Computed values

pre-reaction complex of the gas-phase oxidative addition PtCl2(CO) + H2O → PtH(OH)Cl2(CO), singlet by ωB97X-D3(BJ) → O-H distance (bond that the reaction breaks) 0.97 Å, O-H Mayer bond order (bond that the reaction breaks) 0.94, Pt-O distance (bond that the reaction forms) 2.10 Å, Pt-O Mayer bond order (bond that the reaction forms) 0.39, Pt-H distance (bond that the reaction forms) 2.61 Å, Pt-H Mayer bond order (bond that the reaction forms) 0.00
the gas-phase oxidative addition RhCl(CO)2 + CH3OH → RhH(CH3O)Cl(CO)2 by ωB97X-D3(BJ) → O-H distance (broken bond, in the product) 2.71 Å, O-H Mayer bond order (broken bond, in the product) 0.03, Rh-O distance (new bond in the product) 1.93 Å, Rh-O Mayer bond order (new bond in the product) 0.75, Rh-H distance (new bond in the product) 1.50 Å, Rh-H Mayer bond order (new bond in the product) 0.93
oxidative addition step from Ru(dmbd)(CO)2 and H2O to RuH(dmbd)(OH)(CO)2 (gas phase), dmbd: 2,3-dimethylbutadiene by ωB97X-D3(BJ) (remark: a species has a lower, rearranged form) → O-H distance (broken bond, in the product) 2.53 Å, O-H Mayer bond order (broken bond, in the product) 0.00, Ru-O distance (new bond in the product) 2.09 Å, Ru-O Mayer bond order (new bond in the product) 0.69, Ru-H distance (new bond in the product) 1.58 Å, Ru-H Mayer bond order (new bond in the product) 0.89
TS for gas-phase activation of H2O by RhCl(CO) via oxidative addition to form RhH(OH)Cl(CO), singlet path by ωB97X-D3(BJ) → O-H distance (breaking bond) 1.53 Å, O-H Mayer bond order (breaking bond) 0.27, Rh-O distance (forming bond) 2.00 Å, Rh-O Mayer bond order (forming bond) 0.66, Rh-H distance (forming bond) 1.54 Å, Rh-H Mayer bond order (forming bond) 0.70
transition state of the gas-phase oxidative addition Rh(acac)(CO) + CH3OH → RhH(CH3O)(acac)(CO), singlet path; acac: acetylacetonate by ωB97X-D3(BJ) → O-H distance (breaking bond) 1.54 Å, O-H Mayer bond order (breaking bond) 0.27, Rh-O distance (forming bond) 2.02 Å, Rh-O Mayer bond order (forming bond) 0.60, Rh-H distance (forming bond) 1.53 Å, Rh-H Mayer bond order (forming bond) 0.75
the transition state of the gas-phase oxidative addition Rh(MeCp) + H2O → RhH(MeCp)(OH), singlet path by ωB97X-D3(BJ) → O-H distance (breaking bond) 1.34 Å, O-H Mayer bond order (breaking bond) 0.38, Rh-O distance (forming bond) 2.07 Å, Rh-O Mayer bond order (forming bond) 0.49, Rh-H distance (forming bond) 1.60 Å, Rh-H Mayer bond order (forming bond) 0.60
CuCl + CH3OH → CuH(CH3O)Cl (gas phase, oxidative addition) by ωB97X-D3(BJ) (remark: a species has a lower, rearranged form; a species is a high-lying triplet, not what would really form) → O-H distance (broken bond, in the product) 2.47 Å, O-H Mayer bond order (broken bond, in the product) 0.04, Cu-O distance (new bond in the product) 1.83 Å, Cu-O Mayer bond order (new bond in the product) 0.72, Cu-H distance (new bond in the product) 1.56 Å, Cu-H Mayer bond order (new bond in the product) 0.72
reactant complex of the gas-phase oxidative addition Ru(cymene) + H2O → RuH(cymene)(OH), triplet; cymene: p-cymene by ωB97X-D3(BJ) → O-H distance (bond that the reaction breaks) 0.97 Å, O-H Mayer bond order (bond that the reaction breaks) 0.97, Ru-O distance (bond that the reaction forms) 2.31 Å, Ru-O Mayer bond order (bond that the reaction forms) 0.21, Ru-H distance (bond that the reaction forms) 2.73 Å, Ru-H Mayer bond order (bond that the reaction forms) 0.00
RhCl(CO) + CH3OH → RhH(CH3O)Cl(CO) (gas phase, oxidative addition) by ωB97X-D3(BJ) → O-H distance (broken bond, in the product) 2.66 Å, O-H Mayer bond order (broken bond, in the product) 0.00, Rh-O distance (new bond in the product) 1.97 Å, Rh-O Mayer bond order (new bond in the product) 0.69, Rh-H distance (new bond in the product) 1.49 Å, Rh-H Mayer bond order (new bond in the product) 0.93
Ru(C6H6) + H2O → RuH(C6H6)(OH) (gas phase, oxidative addition) by ωB97X-D3(BJ) → O-H distance (reacting bond in the second reactant) 0.96 Å, O-H Mayer bond order (reacting bond in the second reactant) 1.00, Hirshfeld charge on the O in the second reactant -0.33 e